Li3As in P63/mmc, +2% uniaxial strain along [0001] by GGA-PBEsol => E(ε) − E(0) 1.752 meV per atom, uniaxial stress (tension positive) 1.716 GPa
face-centered cubic Ti, +1.6% equibiaxial strain in (111) by GFN1-xTB (tight binding) => E(ε) − E(0) 8.949 meV per atom, half-trace of the in-plane stress tensor (compression negative) 3.748 GPa
MgZnO2 in P4/mmm, +2.4% biaxial strain in the (110) plane by PET-MAD-S 1.6 (machine-learned potential) => E(ε) − E(0) 8.896 meV per atom, half-trace of the in-plane stress tensor (compression negative) 5.865 GPa
hcp Mg in P6_3/mmc, +3% (0001) biaxial strain, out-of-plane dimension fixed by GGA-PBEsol (remark: doubtful) => E(ε) − E(0) 10.69 meV per atom
tetragonal NiSi3P4 in I-42m, -1% equibiaxial strain in (001) by r²SCAN => E(ε) − E(0) 2.200 meV per atom, half-trace of the in-plane stress tensor (compression negative) -2.013 GPa
antifluorite Rb2S in Fm-3m, +0.8% biaxial strain in the (001) plane by MS2 => E(ε) − E(0) 0.223 meV per atom, half-trace of the in-plane stress tensor (compression negative) 0.271 GPa
zinc blende BeSe in F-43m, ε = +1.5% along [111], all other strain components zero by GFN1-xTB (tight binding) => E(ε) − E(0) 2.399 meV per atom, uniaxial stress (tension positive) 2.969 GPa
tetragonal ZnCa2N2 in I4/mmm, +1.6% equibiaxial strain in (001) by GGA-PBE => E(ε) − E(0) 3.548 meV per atom, half-trace of the in-plane stress tensor (compression negative) 2.354 GPa, hole eff. mass (directional harmonic avg.) 0.760 m_e